Calculated properties

When a (110) slab of HfTa<sub>2</sub>Mn<sub>3</sub> in No. 123 (4.3 Å film) is calculated with DFT-PBEsol, the surface formation energy is 2.7 J/m2.
We ran optB88-vdW on a (100) slab of BaAg<sub>2</sub>Bi<sub>2</sub> in No. 129 (4.9 Å film) (remark: doubtful: it includes the strain energy of another functional's geometry) and found that its surface formation energy is 0.6 J/m2.
We ran MACE-MPA-0 (machine-learned potential) on the (010) surface of PbSn5Se6 in C2/m (6.3 Å film) and found that its surface formation energy is 0.4 J/m2.
We ran r2SCAN+SOC on the (111) surface of Ba2Sr6Au in Fm-3m (14.1 Å film) and found that its surface formation energy is 0.3 J/m2.
We ran DFT-PBEsol on the (001) surface of Zr2InN in Cmcm (9.2 Å film) and found that its surface formation energy is 1.4 J/m2.
When the (110) surface of CdZnS2 in Pmc21 (10.2 Å film) is calculated with MACE-MPA-0 (machine-learned potential), the surface formation energy is 0.3 J/m2.
We ran MACE-MPA-0 (machine-learned potential) on a (110) slab of Ge<sub>2</sub>C in No. 141 (14.7 Å film) and found that its surface formation energy is 1.3 J/m2.
We ran SG4 on a (101) slab of HfNb<sub>2</sub>Si<sub>2</sub> in No. 127 (10.8 Å film) (remark: doubtful: it includes the strain energy of another functional's geometry) and found that its surface formation energy is 2.9 J/m2.
When a (001) slab of LaNiGe<sub>2</sub> in No. 62 (10.5 Å film) is calculated with DFT (LDA) (remark: doubtful: it includes the strain energy of another functional's geometry), the surface formation energy is 1.4 J/m2.
When a (10-10) slab of PdPtSb<sub>2</sub> in No. 164 (3.6 Å film) is calculated with rev-vdW-DF2 (remark: doubtful: it includes the strain energy of another functional's geometry), the surface formation energy is 0.8 J/m2.
When a (100) slab of Hf<sub>2</sub>CuGe<sub>2</sub> in No. 12 (8.9 Å film) is calculated with DFT-PBEsol, the surface formation energy is 2.0 J/m2.
We ran DFT-HSE06 on a (010) slab of Ag<sub>3</sub>GeS<sub>4</sub> in No. 31 (13.6 Å film) (remark: doubtful: it includes the strain energy of another functional's geometry) and found that its surface formation energy is 0.1 J/m2.